First-principles data

Calculations on Cs₂HfI₆ in Fm3̄m, No. 225 (biaxially strained by +3% in the (110) plane) with DFT (PBEsol) (remark: without LO-TO splitting) yield a maximum zone-center phonon frequency (no LO-TO splitting) of 153 cm-1.